Simulation summary

With DFT (LDA), we obtain for cubic CaCs₂F₆Mn in Fm-3m a calculated largest energy gap near the Fermi level of 3.049 eV and a calculated energy separation between the highest filled and lowest empty states of 3.049 eV.
Calculations on orthorhombic Ca₂O₄Sn (1 0 0) in Pbam (8.6 Å thick film) with r2SCAN+rVV10 yield a VBM depth below vacuum of 5.82 eV.
Calculations on orthorhombic Ir₅Rh₄ (0 0 1) in Immm (22.8 Å thick film) with r2SCAN+D3(BJ)-ATM+SOC yield a DOS within ~0.2 eV of E_F of 1.081 states/eV per atom.
With DFT (LDA), we obtain for a neutral Ga antisite on the Rh site in tetragonal CaGa₃Rh in I4mm (25-atom supercell, elemental reference states) (remark: doubtful: it includes the strain energy of another functional's geometry) a formation energy of 0.65 eV.
Calculations on orthorhombic Al₃GaSb₄ in Amm2 with DFT-r2SCAN yield a unit-cell edge length a of 4.367 angstrom, a b lattice parameter of 8.730 angstrom and a lattice constant c of 12.33 angstrom.
Calculations on trigonal Cu₂Eu₃P₄Zn₂ in P-3m1 with DFT-HSE06 yield a DOS within ~0.4 eV of E_F of 0.052 states/eV per atom, a spin polarization near the Fermi level of 88.59 % and a maximum spin magnetic moment on a single atom of 6.952 μB.
With optPBE-vdW, we obtain for Fe7PtNi6 in P4/mmm a DOS within ~0.4 eV of E_F of 0.822 states/eV per atom, a spin polarization near the Fermi level of -35.86 % and a maximum spin magnetic moment on a single atom of 2.576 μB.
Calculations on a neutral Au antisite on the Rh site (site 1 of 2) in orthorhombic AuLa₅Rh₂ in Fmmm (32-atom host supercell) with DFT-r2SCAN yield a DOS within ~0.4 eV of E_F of 1.042 states/eV per atom.
Calculations on a neutral Ir vacancy in hexagonal Ir₃Sc₅ in P6₃/mcm (supercell of 32 atoms, under scandium-rich conditions) with DFT-r2SCAN yield a formation energy of 0.05 eV.
With r2SCAN+D3(BJ), we obtain for an ultrathin sheet of orthorhombic MoS₄W in Cmm2 (1-layer-thick film) a cleavage energy of 0.42 J m-2.
Calculations on the (001) surface of ZnSi2O5 in Cmcm (9.7 Å film) with DFT (LDA) (remark: doubtful: it includes the strain energy of another functional's geometry) yield a surface energy σ of 1.15 J m-2.
With PET-OMat-S (machine-learned potential), we obtain for rhombohedral AgAu₆Sn₈ in R-3 an isotropic shear modulus μ (Hill approximation) of 6.32 GPa, a VRH Young's modulus of 18.34 GPa, an elastic constant C11 of 72.81 GPa, an elastic constant C12 of 62.53 GPa, an elastic constant C13 of 54.35 GPa and an elastic constant C33 of 72.55 GPa.
Calculations on monoclinic GaIn₂N₄Sc in Pm with DFT (LDA) (remark: doubtful: it includes the strain energy of another functional's geometry) yield a formation energy of -0.72 eV atom⁻¹.
With DFT-PBEsol, we obtain for a neutral Ti vacancy in TiMn2Al in P4/mmm (32-atom cell, from the pure elements) (remark: doubtful) a formation energy of 3.77 eV.
With r2SCAN+rVV10, we obtain for Hg on the Al site in rhombohedral AlCoF₆ in R-3 (1 of 4 replaced) (remark: doubtful: the smearing may have much effect on the result) a M_tot per cell of 16.81 μB.
Calculations on an ultrathin sheet of Hf₂Se₄Te₂Ti with MS-PBEl (remark: doubtful) yield a DOS within ~0.4 eV of E_F of 0.237 states/eV per atom.
Calculations on an ultrathin sheet of monoclinic AlCl₆Co in C2 (1-layer-thick film) with rVV10 yield a cleavage energy of 0.26 J m-2.
With AM05, we obtain for B3Si in Imma (remark: doubtful: it includes the strain energy of another functional's geometry) a formation energy of -0.04 eV atom⁻¹.
Calculations on tetragonal Nb₄Pt₃Rh (1 1 0) in P4/mmm (9.9 Å thick film) with DFT-HSE06 (remark: doubtful: it includes the strain energy of another functional's geometry) yield a surface energy σ of 2.66 J m-2.
With DFT-r2SCAN, we obtain for a neutral Pd-on-Nb antisite in Nb2Pd9Sb in P4/mmm (24-atom cell) a mean radial shift ⟨Δr⟩ of the defect's first neighbours (negative if inward) of 0.025 angstrom and a maximum atomic displacement in the host lattice of 0.233 angstrom.
Calculations on Se on the Br site in demicheleite-(Br) (BiBrS) (1 of 8 replaced) with r2SCAN+D3(BJ) yield a M_tot per cell of 0.999 μB and a maximum spin magnetic moment on a single atom of 0.488 μB.
Calculations on Cu on the Sn site in tetragonal O₄Sn₂Ti in P4₂/mbc (1 of 8 replaced) with DFT-PBEsol (remark: doubtful) yield a M_tot per cell of 0.278 μB and a maximum spin magnetic moment on a single atom of 0.163 μB.
With rev-vdW-DF2, we obtain for the (100) surface of RbAuS2 in P4/mbm (15.3 Å film) (remark: doubtful: it includes the strain energy of another functional's geometry) a surface energy σ of 0.31 J m-2.
Calculations on Cs2Li2HfSe4 in C222 with DD-RSH-CAM yield a calculated largest energy gap near the Fermi level of 4.680 eV and a calculated energy separation between the highest filled and lowest empty states of 4.680 eV.
Calculations on Au substituting for Ga in alpha-Ga2O3 in R-3c (1 in 16) with DFT-PBEsol yield a M_tot per cell of 2 μB and a maximum spin magnetic moment on a single atom of 0.850 μB.
Calculations on an ultrathin sheet of monoclinic I₄LiSc in C2/m (2L) with HSE06+D3 yield a calculated bandgap of 2.62 eV.
Calculations on tetragonal Au₂BiPd₂ (1 0 0) in P4/mbm (14.5 Å thick film) with r2SCAN+SOC (remark: doubtful: it includes the strain energy of another functional's geometry) yield a surface energy σ of 1.00 J m-2.
With EAM (force field), we obtain for FeCo2Al8 in Immm (remark: not the ground state; doubtful: it relaxed to a cell whose proportions differ from the given one's by over 8%; without LO-TO splitting) a highest phonon wavenumber at q = 0 (without LO–TO splitting) of 293 cm^-1.
With optB88-vdW, we obtain for the (10-11) surface of Nb6Cu7 in R-3m (12.6 Å film) (remark: doubtful: it includes the strain energy of another functional's geometry) a surface energy σ of 2.22 J m-2.
Calculations on C on the N site in cubic antiperovskite Cu₃NPd (1 of 8 replaced) with DFT-PBEsol yield a DOS within ~0.4 eV of E_F of 0.146 states/eV per atom.
With WC, we obtain for triclinic Br₃K (0 0 1) in P-1 (7.0 Å thick film) (remark: doubtful: it includes the strain energy of another functional's geometry) a surface energy σ of 0.14 J m-2.
With DFT-PBEsol, we obtain for neutral interstitial Ca in monoclinic Al₄CaMg₈ in C2/m (26-atom supercell, elemental reference states) a formation energy of 1.77 eV.